Simulation summary

crystal & symmetry & case & functional & remark & result \\
\hline
Br6 Ca1 Pb2 & C2/m & - & GW (G0W0@r2SCAN) & - & theoretical smallest direct gap 4.729 eV \\
(110) ordered Hf$_{0.2}$Ti$_{0.8}$C surface & C2/m & film 8.8 angstroms in thickness & rev-vdW-DF2 & doubtful: it includes the strain energy of another functional's geometry & surface energy 3.9 J/m2 \\
Ca2 Cr1 O7 P1 & Cm & - & r2SCAN+rVV10 & - & largest spin moment on one atom 0.805 μB \\
Al11 Nb1 Ti4 & P4mm & neutral V$_{Ti}$ (site 4 of 4), 64-atom supercell & r2SCAN+D3(BJ)-ATM & - & density of states within about 0.4 eV of the Fermi level 0.382 states/eV per atom \\
(11$\bar{2}$0) Fe3 Ga2 surface & R$\bar{3}$m & film 8.1 angstroms in thickness & HSE06 hybrid DFT & doubtful: the cells may be in different spin or electronic states, so their differences needn't come from the stated change & density of states within about 0.2 eV of the Fermi level 0.248 states/eV per atom; spin polarisation near the Fermi level 6.23 %; largest spin moment on one atom 3.087 μB \\
F6 K1 Rb2 Rh1 & Fm$\bar{3}$m & Tl$_{K}$, substitution level 1/4 & DFT (PBEsol) & - & substitution energy 2.6 eV \\
(110) Al1 In1 N4 Sc2 surface & P4mm & film 4.5 angstroms in thickness & r2SCAN meta-GGA & - & electron affinity 2.3 eV \\
(10$\bar{1}$0) Cl6 Na1 Rb2 Rh1 surface & P$\bar{3}$m1 & film 12.0 angstroms in thickness & mBEEF & - & ionization energy 5.9 eV \\
Co & - & (0001) slab, with a thickness of about 10 Å & r2SCAN meta-GGA & - & net magnetic moment 1.8 μB/atom \\
(11$\bar{2}$0) In1 S1 Se1 Zr1 surface & R3m & film 3.6 angstroms in thickness & DFT-LDA & doubtful: it includes the strain energy of another functional's geometry & surface energy 0.7 J/m2 \\
Cu2 Hf1 Se2 Te1 & C2/m & - & optB88-vdW & doubtful: it includes the strain energy of another functional's geometry & formation energy -0.7 eV/atom \\
Cl1 La5 Sn3 & P6$_{3}$/mcm & neutral N$_{i}$, 36-atom supercell, elemental reference states & r2SCAN meta-GGA & - & formation energy -1.2 eV \\
BaCuP2O7 & P-1 & neutral O vacancy (site 6 of 7), 44-atom cell, from the pure elements & r2SCAN+D3(BJ) & doubtful: it includes the strain energy of another functional's geometry & formation energy 4.6 eV \\
V5MoSi2 & P-4m2 & - & r2SCAN meta-GGA & - & density of states within about 0.4 eV of the Fermi level 1.021 states/eV per atom \\
Al2 Fe1 La1 O6 & R3 & neutral V$_{Al}$ (site 1 of 2), 40-atom supercell, elemental reference states & HSE06 hybrid DFT & not the ground state; doubtful: it includes the strain energy of another functional's geometry & formation energy 11.9 eV \\
Cd6 S1 Se2 Te3 & Pmm2 & neutral Cu$_{i}$, 24-atom supercell & mBEEF & - & theoretical widest gap near the Fermi level 0.787 eV; theoretical gap between filled and empty levels 0.000 eV \\
IrPd3As8 & R-3 & Si substituting for As (next to 1 As and 3 Pd), 1 in 16 & DFT (PBEsol) & - & density of states within about 0.4 eV of the Fermi level 0.346 states/eV per atom \\
C2 Ta1 Zr1 & C2/m & - & r2SCAN meta-GGA & - & density of states within about 0.2 eV of the Fermi level 0.259 states/eV per atom \\
Ir2Co & I4/mmm & (110) surface, 9.4 Å film & SevenNet-l3i5 (machine-learned potential) & - & surface energy 3.2 J/m2 \\
Ni1 O3 Sn1 & R3c & Cu$_{Ni}$, substitution level 1/8 & r2SCAN meta-GGA & - & substitution energy 1.5 eV \\
Ge4 Hf1 Ti6 Zr1 & Amm2 & - & HSE06 hybrid DFT & - & formation energy -0.7 eV/atom \\
Rh8 Ru1 & - & (100) slab, thickness ≈ 8 Å, indexed as {110} in the underlying cubic cell, Co substituted for the outermost Rh & DFT (PBEsol) & - & spin polarisation near the Fermi level -16.82 %; largest spin moment on one atom 1.945 μB \\
Mo1 O6 Te1 Zn1 & P2$_{1}$2$_{1}$2 & 2D sheet, 2-layer slab & HSE06+D3 & - & electron affinity 4.5 eV \\
Al6 Co2 Rh1 Ru3 & Cmmm & - & r2SCAN meta-GGA & - & volume 13 Å³/atom \\